formula & case & theory & remark & Ge-Si bond length (min) [Å] & length of the longest germanium–silicon bond [Å] & germanium–germanium bond length [Å] & bond length between surface Ge and adsorbate Si [Å] \\
\hline
(100)-oriented Si0.5Ge0.5 in the 2×1 dimer reconstruction with one chemisorbed Cl at every dimer atom & surface Ge atom (bonded to 2 Si and Ge, and to Si of the adsorbate; 1.9 Å below the adsorbate-free surface's top heavy atom) beside reacted Si2H6 (split into ClH3Si (with Cl from the slab, with no bond to the surface) and SiH3 (on Ge)), coverage 0.82 per nm² & r2SCAN+rVV10 & one random arrangement of the alloy; other products may be lower & 2.41 & 2.46 & 2.46 & 2.39 \\